DFT results

* Si vacancy near the SiO2/Si(110) interface, 8.6 Å into the Si from interface 1, at a site bonded to 4 Si: HSE06 hybrid DFT (remark: one site in one model; this method missed its lab check) vertical level above valence band of Si (charge +1 to 0) 0.30 eV, relaxation energy after the vertical transition (charge +1 to 0) 0.22 eV, vertical level above valence band of Si (charge 0 to +1) -0.30 eV, relaxation energy after the vertical transition (charge 0 to +1) 0.38 eV, mass-weighted displacement ΔQ between the charge states (+1/0) 8.9 amu^½ Å